| compound | system | functional | remark | result |
|---|---|---|---|---|
| amorphous InGaZnO4 (a-InGaZnO4) | O atom (of a hydroxyl; neighbours Ga at 1.96 Å (which has 5 O), Zn at 2.12 Å (4 O), In at 2.40 Å (5 O); H at 0.996 Å; 1.0 Å from the defect) at interstitial H (charge +1; as a hydroxyl; nearest metals Ga at 2.5 Å, Zn at 2.6 Å, Zn at 2.7 Å, In at 2.7 Å and Zn at 3.1 Å) | LAK on r2SCAN geometries | such values missed their lab check; a learned potential made the glass; the sign means little, as η is near 1 | ¹⁷O quadrupole coupling constant (C_Q) 4.84 MHz; asymmetry parameter η of the electric field gradient tensor 1 |
| amorphous 10:1:1 indium-gallium-zinc oxide | O atom (bonded to 2 In and 1 Ga; to 3 In and 1 Ga without the defect; 3.80 Å from the defect) at interstitial H (charge -1; as a hydroxyl; nearest metals Zn at 2.3 Å, Ga at 2.4 Å, In at 2.6 Å, In at 2.6 Å and In at 2.9 Å) | HSE06 on r2SCAN geometries | such values missed their lab check; a learned potential made the glass; it may ionize in a larger cell; metals trap two of the electrons, and in HSE06 such forms are almost never as stable as charge +1; includes a lasting rearrangement of the glass | ¹⁷O quadrupole coupling constant (C_Q) 6.15 MHz |
| amorphous 3:1:2 indium-gallium-zinc oxide | O atom (bonded to 2 In and 1 Ga; 3.79 Å from the defect) at an O vacancy holding two H (charge 0; as two H on metals; the missing O was bonded to 2 In and 1 Ga; nearest metals Ga at 1.8 Å, In at 2.1 Å, In at 2.4 Å, Ga at 3.4 Å and Zn at 3.5 Å) | HSE06 on r2SCAN geometries | such values missed their lab check; a learned potential made the glass; the sign means little, as η is near 1 | ¹⁷O quadrupole coupling constant (C_Q) -5.47 MHz |
| amorphous 2:2:1 indium-gallium-zinc oxide | O atom (bonded to 2 In and 1 Ga; 2.80 Å from the defect) at interstitial H (charge -1; as H on metal; nearest metals In at 1.8 Å, Ga at 2.7 Å, In at 2.9 Å, Ga at 3.3 Å and Ga at 3.7 Å) | LAK on r2SCAN geometries | such values missed their lab check; a learned potential made the glass; usually not the lowest form at this charge; includes a lasting rearrangement of the glass | ¹⁷O quadrupole coupling constant (C_Q) 4.07 MHz |
| amorphous Ga2O3 (a-Ga2O3) | O atom (bonded to 3 Ga; 2.67 Å from the defect) at an O vacancy holding one H (charge -1; as H on metal; the missing O was bonded to 3 Ga; nearest metals Ga at 1.5 Å, Ga at 1.7 Å, Ga at 2.2 Å, Ga at 2.9 Å and Ga at 3.4 Å) | LAK on r2SCAN geometries | such values missed their lab check; a learned potential made the glass; metals trap two of the electrons, and in HSE06 such forms are almost never as stable as charge +1; includes a lasting rearrangement of the glass | ¹⁷O quadrupole coupling constant (C_Q) 6.80 MHz |
| amorphous 2:1:1 indium-gallium-zinc oxide | O atom (of a hydroxyl; neighbours Zn at 2.01 Å (which has 4 O), In at 2.29 Å (6 O), In at 2.40 Å (5 O); H at 0.993 Å; 0.99 Å from the defect) at interstitial H (charge +1; as a hydroxyl; nearest metals Zn at 2.3 Å, Zn at 2.3 Å, In at 2.6 Å, Ga at 2.8 Å and In at 3.0 Å) | LAK on r2SCAN geometries | such values missed their lab check; a learned potential made the glass | ¹⁷O quadrupole coupling constant (C_Q) -4.65 MHz; asymmetry parameter η of the electric field gradient tensor 0.36 |
| amorphous 1:1:2 indium-gallium-zinc oxide | O atom (bonded to 2 In and 2 Zn; 3.88 Å from the defect) at interstitial H (charge +1; as a hydroxyl; nearest metals Zn at 2.3 Å, Ga at 2.4 Å, Ga at 2.7 Å, Zn at 2.9 Å and Zn at 3.1 Å) | r2SCAN | such values missed their lab check; a learned potential made the glass; includes a lasting rearrangement of the glass | ¹⁷O quadrupole coupling constant (C_Q) -1.74 MHz; asymmetry parameter η of the electric field gradient tensor 0.77 |